Computed values

Within r2SCAN, rhombohedral PdVS2 (R-3m) (remark: The state that began with all its spins parallel has lost its moments, and lies 14 meV per spin above this order in r2SCAN, which is far less than parallel spins do in the model. So its spins don't follow the model, and none of these values can be relied on) is found to have a TCW of -433 K.
TiPdZn (P-62m) was studied in r2SCAN, where its TCW equals 154 K.
cubic TaNbVMo (F-43m) was studied in r2SCAN, where its TCW equals -212 K.
Within r2SCAN, monoclinic Li3Mn4O8 (C2/m) is found to have a TCW of -204 K.